First-principles data

Within r²SCAN, Fe6Pd (P4/nmm) is found to have an E_form of 0.0 eV/atom.

Within r²SCAN, CuSc3O6 (P-1) is found to have an E_form of -3.0 eV/atom.

Sr₂ZrSe₄ (Pnma) was studied in r²SCAN, where its E_form equals -2.0 eV/atom.

MnNb₂N₃ (Cmcm) was studied in r²SCAN, where its E_form equals -1.1 eV/atom.

AlTaWO7 (P1) was studied in r²SCAN+rVV10, where its E_form equals -2.8 eV/atom.

Within r²SCAN, Ti₂Zn₃Si (P6₃/mmc) is found to have an E_form of -0.3 eV/atom.

Al₂TiO₅ (C2/c) was studied in r²SCAN, where its E_form equals -3.3 eV/atom. In experiments on Al2TiO5 (Cmcm), the formation enthalpy is -2625.5 kJ/mol (298 K).

Within r²SCAN, KOsBeH7 (P21) is found to have an E_form of -0.3 eV/atom.

MoIrAl₃ (I4mm) was studied in r²SCAN, where its E_form equals -0.5 eV/atom.

PbCu₂O₃ (C2/c) was studied in r²SCAN+U, where its E_form equals -0.9 eV/atom.

YCoSi (P4/nmm) was studied in r²SCAN, where its E_form equals -0.7 eV/atom.

CuSc₂O₄ (P2₁/c) was studied in r²SCAN, where its E_form equals -2.9 eV/atom.

Within r²SCAN, Pt₄CuIn₄ (P6̄m2) is found to have an E_form of -0.5 eV/atom.

Within r²SCAN, Li₂BiO₂(IO₃) (Pnnm) is found to have an E_form of -1.2 eV/atom.

Within r²SCAN+U+rVV10, BiGa3O6 (Pna21) (no spin) is found to have an E_form of -1.9 eV/atom.

Within r²SCAN, Na3Pd2AuSe4 (Cm) is found to have an E_form of -0.7 eV/atom.

Within r²SCAN+U, Li₇Mn₂₀O₄₀ (Cm) is found to have an E_form of -2.0 eV/atom.

RuBi₃ (Pnma) was studied in r²SCAN+rVV10, where its E_form equals 0.1 eV/atom.

Within r²SCAN+U, V7WO16 (Cm) is found to have an E_form of -2.4 eV/atom.

Within r²SCAN, Hf₂I₃Br₃ (P6̄2m) is found to have an E_form of -1.3 eV/atom.

Within r²SCAN+rVV10, ScHSe (P6̄m2) is found to have an E_form of -1.5 eV/atom.

InAlF₄ (P4/mbm) was studied in r²SCAN+rVV10, where its E_form equals -3.2 eV/atom.

Within r²SCAN, In₃Ti₂N₅ (I4/mmm) is found to have an E_form of -0.5 eV/atom.

NbRuWTe₆ (P1̄) was studied in r²SCAN+rVV10, where its E_form equals -0.3 eV/atom.